Formula & Space group & Case & Functional & Remark & Result \\
\hline
HfVN2F2 & Pm & +1.5% shear strain between [100] and [010] & PET-OMat-S (machine-learned potential) & - & energy relative to the unstrained cell 0.746 meV/atom; shear stress 0.653 GPa \\
α-AlH3 & - & uniaxial strain ∥ [0001]: -1% & DFT-r2SCAN & - & energy relative to the unstrained cell 0.435 meV/atom; uniaxial stress, positive in tension -1.153 GPa \\
SiC & #156 & ε_biax = -1.2% in the (10-10) plane & EDIP (force field) & - & energy relative to the unstrained cell 4.648 meV/atom; mean in-plane stress, positive in tension -6.061 GPa \\
orthorhombic FeS2 & - & (001) in-plane biaxial strain of +2%, no out-of-plane cell relaxation & DFT-PBE & - & energy relative to the unstrained cell 11.57 meV/atom; mean in-plane stress, positive in tension 6.723 GPa \\
TiW & #65 & (001) in-plane biaxial strain of +2%, no out-of-plane cell relaxation & EAM (force field) & - & energy relative to the unstrained cell 18.39 meV/atom; mean in-plane stress, positive in tension 8.514 GPa \\
ScInGa2O6 & #164 & ε_biax = -2% in the (10-10) plane & MACE-MPA-0+D3(BJ) (machine-learned potential) & - & energy relative to the unstrained cell 7.449 meV/atom; mean in-plane stress, positive in tension -5.289 GPa \\
Cu2InAlSe4 & I-4 & +1.5% uniaxial strain along [100] & DFT-PBE & doubtful: it includes the strain energy of another functional's geometry & energy relative to the unstrained cell -0.920 meV/atom \\
SnGe2Si3N8 & #6 & uniaxial strain ∥ [001]: +1% & PBE+D3(BJ) & - & energy relative to the unstrained cell 0.821 meV/atom; uniaxial stress, positive in tension 2.215 GPa \\
Au2CuSn3 & #12 & uniaxial strain ∥ [010]: +1% & DFT-PBEsol & doubtful & energy relative to the unstrained cell 0.110 meV/atom \\
La2NiIn5Ga5 & #119 & ε_biax = -1.6% in the (001) plane & SevenNet-0 (machine-learned potential) & - & energy relative to the unstrained cell 2.234 meV/atom; mean in-plane stress, positive in tension -0.913 GPa \\
Na6BiSbO8 & #3 & (100) in-plane biaxial strain of -4.5%, no out-of-plane cell relaxation & DFT-PBEsol & - & energy relative to the unstrained cell 29.56 meV/atom; mean in-plane stress, positive in tension -8.858 GPa \\
fluorite-type Al2Cu & - & ε_biax = -3% in the (001) plane & EAM (force field) & - & energy relative to the unstrained cell 25.61 meV/atom; mean in-plane stress, positive in tension -8.585 GPa \\
cubic AlP & - & ε_biax = +1.2% in the (110) plane & DFT-PBE & - & energy relative to the unstrained cell 3.146 meV/atom; mean in-plane stress, positive in tension 2.027 GPa \\
CoNi & #123 & ε_biax = +1.5% in the (001) plane & EAM (force field) & - & energy relative to the unstrained cell 4.446 meV/atom; mean in-plane stress, positive in tension 4.086 GPa \\
SnSb2Te4 & - & freestanding sheet, isotropic in-plane strain of +0.8% & PET-OMat-S (machine-learned potential) & - & energy relative to the unstrained cell 0.795 meV/atom; mean in-plane stress, positive in tension 0.655 N/m \\
Hg2Zn2S3Se & #156 & ε_biax = +1.2% in the (11-20) plane & Stillinger-Weber (force field) & - & energy relative to the unstrained cell 2.384 meV/atom; mean in-plane stress, positive in tension 1.355 GPa \\
hawleyite (CdS) & - & uniaxially strained by +2% along [111], zero transverse strain & Stillinger-Weber (force field) & - & energy relative to the unstrained cell 3.740 meV/atom; uniaxial stress, positive in tension 2.387 GPa \\
CuAu-type Ga0.5In0.5P & - & ε_biax = +1.6% in the (001) plane & PET-OMat-S (machine-learned potential) & - & energy relative to the unstrained cell 3.677 meV/atom; mean in-plane stress, positive in tension 1.534 GPa \\
MgTiGeO5 & #38 & ε_biax = +1.2% in the (010) plane & DFT-PBEsol & - & energy relative to the unstrained cell 2.480 meV/atom; mean in-plane stress, positive in tension 2.966 GPa \\
wurtzite InAs & P63mc & +1% biaxial strain in the (11-20) plane, other dimensions held & GFN1-xTB (tight binding) & - & energy relative to the unstrained cell 2.058 meV/atom; mean in-plane stress, positive in tension 1.143 GPa \\
2H-WSe2 & P63/mmc & +1.2% biaxial strain in the (0001) plane & PBE+D3(BJ) & - & energy relative to the unstrained cell 3.944 meV/atom; mean in-plane stress, positive in tension 2.672 GPa \\
PbCdTe2 & #166 & ε_biax = +1% in the (0001) plane & PET-OMat-S (machine-learned potential) & - & energy relative to the unstrained cell 1.184 meV/atom; mean in-plane stress, positive in tension 0.560 GPa \\
TiPdZn2 & #225 & uniaxial strain ∥ [110]: +0.8% & PET-MAD-S 1.6 (machine-learned potential) & - & energy relative to the unstrained cell 0.204 meV/atom; uniaxial stress, positive in tension 0.606 GPa \\
HfO2 & #137 & ε_biax = -2% in the (110) plane & revPBE & - & energy relative to the unstrained cell 11.65 meV/atom; mean in-plane stress, positive in tension -8.248 GPa \\
Cd3Hg2S2Te3 & #8 & (001) in-plane biaxial strain of +3%, no out-of-plane cell relaxation & DFT-r2SCAN & doubtful: it includes the strain energy of another functional's geometry & energy relative to the unstrained cell -18.71 meV/atom \\
W8SiCN6 & Fmm2 & -1% uniaxial strain along [100] & PET-MAD-S 1.6 (machine-learned potential) & - & energy relative to the unstrained cell 1.443 meV/atom; uniaxial stress, positive in tension -4.222 GPa \\
PtCu3Al4 & #123 & ε_biax = +1.5% in the (001) plane & EAM (force field) & - & energy relative to the unstrained cell 1.799 meV/atom; mean in-plane stress, positive in tension 1.370 GPa \\
SnGeBi4Te8 & #12 & ε_biax = -0.75% in the (001) plane & GFN1-xTB (tight binding) & doubtful: it relaxed to a cell whose proportions differ from the given one's by over 8% & energy relative to the unstrained cell 0.423 meV/atom; mean in-plane stress, positive in tension -0.337 GPa \\
ordered Hf0.25Ti0.75O2 & #12 & ε_biax = +1% in the (100) plane & DFT-PBEsol & - & energy relative to the unstrained cell 2.100 meV/atom; mean in-plane stress, positive in tension 3.285 GPa \\
ZrTiS4 & P-3m1 & +3% biaxial strain in the (0001) plane, other dimensions held & PBE+D3(BJ) & - & energy relative to the unstrained cell 16.25 meV/atom; mean in-plane stress, positive in tension 4.530 GPa \\
ordered PtIn1.5Ga0.5 & #115 & uniaxial strain ∥ [100]: +2% & MACE-MPA-0 (machine-learned potential) & - & energy relative to the unstrained cell 1.963 meV/atom; uniaxial stress, positive in tension 1.500 GPa \\
RuCoSnAl & #99 & (001) in-plane biaxial strain of +2%, no out-of-plane cell relaxation & CHGNet 0.3.0 (machine-learned potential) & - & energy relative to the unstrained cell 11.28 meV/atom; mean in-plane stress, positive in tension 5.911 GPa \\